Calculated properties

## CaMg5As4 [P-3m1], +2% biaxial strain parallel to (0001), zero out-of-plane strain
PBEsol results
orientationally averaged effective hole mass (harmonic average): 0.176 mₑ
strain-induced change in total energy: 7.501 meV/atom
mean in-plane stress (negative in compression): 2.644 GPa

## BaCaNH [P63mc], +2.4% uniaxial strain along [0001], other dimensions held
r²SCAN results
remark: doubtful: two programs disagree under PBEsol
orientationally averaged effective hole mass (harmonic average): 1.872 mₑ

## Mg3Sn2ZnO6 [P4mm], at 6 GPa
r²SCAN results
orientationally averaged effective hole mass (harmonic average): 1.648 mₑ

## Au2CdGeS4 [Pmn21]
PBEsol results
remark: doubtful
orientationally averaged effective hole mass (harmonic average): 0.722 mₑ

## ordered In0.75Ga0.25Se [P3m1], uniaxially strained by -0.8% along [11-20]
r²SCAN+D3(BJ) results
orientationally averaged effective hole mass (harmonic average): 0.245 mₑ
strain-induced change in total energy: 0.375 meV/atom
uniaxial stress (+ tensile, − compressive): -0.531 GPa

## SnBrI [Pnma]
optB88-vdW results
orientationally averaged effective hole mass (harmonic average): 0.576 mₑ

## C12H4Cl4S4 [P21/c], at 2 gigapascals
r²SCAN+D3(BJ)-ATM results
orientationally averaged effective hole mass (harmonic average): 4.588 mₑ

## ZrMoWO8 [Cm], uniaxially strained by -0.75% along [010]
PBEsol results
remark: doubtful
orientationally averaged effective hole mass (harmonic average): 1.988 mₑ

## Ga6AlInAs7Sb [Cm], -0.5% uniaxial strain along [001]
r²SCAN results
orientationally averaged effective hole mass (harmonic average): 0.141 mₑ
strain-induced change in total energy: 0.231 meV/atom
uniaxial stress (+ tensile, − compressive): -0.555 GPa

## CaCrO4 [Imma]
r²SCAN results
orientationally averaged effective hole mass (harmonic average): 2.604 mₑ
median optical transition energy E_med: 5.915 eV

## K2CdSnCl6 [R3]
PBEsol results
orientationally averaged effective hole mass (harmonic average): 0.839 mₑ
GH: 8.00 GPa
E_Hill: 21.95 GPa
elastic constant C11: 44.85 GPa
elastic constant C12: 28.72 GPa

## rhombohedral ScCuO2, +4.5% biaxial strain parallel to (11-20), zero out-of-plane strain
PBEsol results
remark: doubtful
orientationally averaged effective hole mass (harmonic average): 1.048 mₑ

## Ba2SrLu4O9 [R32]
PBEsol results
orientationally averaged effective hole mass (harmonic average): 0.970 mₑ

## B5PAs3Sb [R3m], -0.5% biaxial strain in the (0001) plane
GFN1-xTB (tight binding) results
orientationally averaged effective hole mass (harmonic average): 0.213 mₑ

## Li2HgGeS2Se2 [Fmm2]
HSE06 results
remark: doubtful
orientationally averaged effective hole mass (harmonic average): 0.582 mₑ

## KYHfTiO6 [F-43m]
mBJ results
orientationally averaged effective hole mass (harmonic average): 1.367 mₑ

## HgAs2 [Pna21], on the lattice of ZnAs2
LAK results
remark: doubtful
orientationally averaged effective hole mass (harmonic average): 0.340 mₑ

## triclinic silver dimolybdate, under biaxial strain of +1% in the (100) plane
r²SCAN results
remark: doubtful
orientationally averaged effective hole mass (harmonic average): 2.025 mₑ

## thiourea (CH4N2S) [Pnma], at 2 GPa
HSE06+D3 results
remark: doubtful
orientationally averaged effective hole mass (harmonic average): 1.056 mₑ

## nitrogen [C2/c], at 2 gigapascals
r²SCAN+D3(BJ) results
orientationally averaged effective hole mass (harmonic average): 3.467 mₑ

## CsMnI3 [Pm-3m]
GAM results
remark: doubtful
orientationally averaged effective hole mass (harmonic average): 0.826 mₑ

## MgLa2ZrO6 [R-3], +1.5% biaxial strain parallel to (0001), zero out-of-plane strain
GAM results
orientationally averaged effective hole mass (harmonic average): 1.205 mₑ
strain-induced change in total energy: 5.174 meV/atom
mean in-plane stress (negative in compression): 4.939 GPa

## cubic strontium titanate, +4.5% shear, axes [001] and [110]
r²SCAN results
remark: doubtful: two programs disagree under PBEsol
orientationally averaged effective hole mass (harmonic average): 1.174 mₑ

## SrLu2HfO6 [R-3], under biaxial strain of -1% in the (0001) plane
PBEsol results
orientationally averaged effective hole mass (harmonic average): 3.068 mₑ
strain-induced change in total energy: 3.120 meV/atom
mean in-plane stress (negative in compression): -3.179 GPa

## mercury(II) molybdate [P2/c]
r²SCAN results
orientationally averaged effective hole mass (harmonic average): 1.074 mₑ

## carbon disulfide [Cmce], at 0.5 gigapascals
r²SCAN+D3(BJ) results
remark: doubtful
orientationally averaged effective hole mass (harmonic average): 1.077 mₑ

## ordered LiTaSe1.5S0.5 [P3m1]
LDA results
orientationally averaged effective hole mass (harmonic average): 0.645 mₑ

## NaCaInF6 [P3]
PBEsol results
remark: doubtful
orientationally averaged effective hole mass (harmonic average): 5.731 mₑ

## Sr2GeO2Te2 [C2/m]
MGGAC results
orientationally averaged effective hole mass (harmonic average): 0.430 mₑ

## CsLiZrF6 [P312], under biaxial strain of +1.5% in the (0001) plane
revTPSS results
orientationally averaged effective hole mass (harmonic average): 2.804 mₑ

## CClN [Imm2]
r²SCAN+D4 results
orientationally averaged effective hole mass (harmonic average): 1.584 mₑ

## ordered Y3Sc0.5Ga0.5N4 [P2/m]
LDA results
remark: doubtful: the gap is so narrow that the bands may be inverted
orientationally averaged effective hole mass (harmonic average): 0.368 mₑ